First-principles data

the product complex of the gas-phase silylation Ru(EtCp)2 + SiH4 → Ru(EtCp)(SiH3) + EtCpH (singlet; EtCpH: 1-ethylcyclopentadiene) was studied in ωB97X-D3(BJ), where its distance between the Ru and C atoms whose bond is broken in the reaction equals 2.11 angstrom, its Mayer bond index of the Ru-C bond that the reaction cleaves equals 2.31, its distance between the H and Si atoms whose bond is broken in the reaction equals 2.49 angstrom, its Mayer bond index of the H-Si bond that the reaction cleaves equals 0.00, its r_Ru–Si (bond formed during the reaction) equals 2.38 angstrom and its Mayer bond order of the Ru–Si bond formed in the reaction equals 0.81.